Computed values

formula & space group & case & method & result \\
\hline
monoclinic NaBa$_{15}$Cu$_{8}$O$_{24}$ & C2, No. 5 & - & r²SCAN+U & maximum local moment m$_{max}$ 0.50 Bohr magnetons; net magnetization 0.00 T \\
CoCu3Al4 & P4/mmm & (103) surface & DFT-r2SCAN & E$_{surf}$ 1.48 J m⁻² \\